Simulation summary

[r2SCAN+rVV10 with HSE06 band edges] W(110) on LiTaO3(11−20) (lithium niobate structure): barrier height ΦBn = 1.27 eV
[r2SCAN+rVV10 with HSE06 band edges] titanium aluminide (101) in contact with yttrium orthoaluminate (100): barrier height ΦBn = 2.67 eV
[r2SCAN+rVV10 with HSE06 band edges] hexagonal osmium(101̄0)/tetragonal tin monoxide (001) interface (remark: this method failed a lab check: a barrier's change between two metals on one substrate): barrier height ΦBn = 0.149 eV, barrier height ΦBp = 0.0927 eV
[r2SCAN+rVV10 with HSE06 band edges] titanium disulfide/arsenene monolayer (remark: this method failed a lab check: a barrier's change between two contacts, against spectra): barrier height ΦBn = 1.96 eV, barrier height ΦBp = 0.141 eV
[r2SCAN+rVV10 with HSE06 band edges] cubic titanium nitride (100)/cubic magnesium oxide (100) interface (remark: this method failed a lab check: a barrier's change between two metals on one substrate): barrier height ΦBn = 1.95 eV, barrier height ΦBp = 4.74 eV
[r2SCAN+rVV10 with HSE06 band edges] cubic titanium nitride (100)/cubic zirconium oxysulfide (100) interface (remark: this method failed a lab check: a barrier's change between two metals on one substrate): barrier height ΦBn = 0.868 eV, barrier height ΦBp = 2.61 eV
[r2SCAN+rVV10 with HSE06 band edges] Pm-3n W(100) on P63mc AlN(10-10) (remark: this method failed a lab check: a barrier's change between two metals on one substrate): barrier height ΦBn = 2.51 eV, barrier height ΦBp = 3.13 eV
[r2SCAN with HSE06 band edges] TiC on ZnS(001) (remark: this method failed a lab check: a barrier's change between two contacts on one III–V crystal; this method failed a lab check: a barrier's change between two nitrides or other such compounds on Si or Ge): barrier height ΦBn = 0.597 eV, barrier height ΦBp = 2.76 eV